We ran DFT-r2SCAN on Ga2Pd9Sn [P4/mmm] and found that its reflectance (450 nm) is 62 %, its reflectance (550 nm) is 67 %, its reflectance (633 nm) is 66 % and its reflectance (650 nm) is 65 %.

When CaMg5 [F-43m] is calculated with DFT-r2SCAN, the reflectance (450 nm) is 85 %, the reflectance (550 nm) is 88 %, the reflectance (633 nm) is 88 % and the reflectance (650 nm) is 87 %.

We ran DFT-r2SCAN on B2Hf2Mo [Immm] and found that its reflectance (450 nm) is 55 %, its reflectance (550 nm) is 51 %, its reflectance (633 nm) is 55 % and its reflectance (650 nm) is 55 %.

We ran DFT-r2SCAN on GeLaTi [I4/mmm] and found that its reflectance (450 nm) is 44 %, its reflectance (550 nm) is 44 %, its reflectance (633 nm) is 47 % and its reflectance (650 nm) is 47 %.

When Ge2PdPt3 [Pmc21] is calculated with DFT-r2SCAN, the reflectance (450 nm) is 49 %, the reflectance (550 nm) is 54 %, the reflectance (633 nm) is 56 % and the reflectance (650 nm) is 57 %.

When Sr2Au7In2 [C2/m] is calculated with DFT-r2SCAN, the reflectance (450 nm) is 58 %, the reflectance (550 nm) is 68 %, the reflectance (633 nm) is 69 % and the reflectance (650 nm) is 69 %.

We ran DFT-r2SCAN on In2LaPd4Sn [R-3m] and found that its reflectance (450 nm) is 40 %, its reflectance (550 nm) is 48 %, its reflectance (633 nm) is 61 % and its reflectance (650 nm) is 65 %.

We ran DFT-r2SCAN on Ba2ZnIn4Al3 [P-4m2] and found that its reflectance (450 nm) is 63 %, its reflectance (550 nm) is 60 %, its reflectance (633 nm) is 58 % and its reflectance (650 nm) is 58 %.

When LiIrSn4 [I4/mcm] is calculated with DFT-r2SCAN, the reflectance (450 nm) is 58 %, the reflectance (550 nm) is 58 %, the reflectance (633 nm) is 60 % and the reflectance (650 nm) is 61 %.

We ran DFT-r2SCAN on HfRuP [Pnma] and found that its reflectance (450 nm) is 50 %, its reflectance (550 nm) is 51 %, its reflectance (633 nm) is 52 % and its reflectance (650 nm) is 52 %.

When Sc3NbAl8 [R3m] is calculated with DFT-r2SCAN, the reflectance (450 nm) is 56 %, the reflectance (550 nm) is 59 %, the reflectance (633 nm) is 60 % and the reflectance (650 nm) is 60 %.

We ran DFT-r2SCAN on MoSc2 [P4/nmm] and found that its reflectance (450 nm) is 48 %, its reflectance (550 nm) is 50 %, its reflectance (633 nm) is 51 % and its reflectance (650 nm) is 52 %.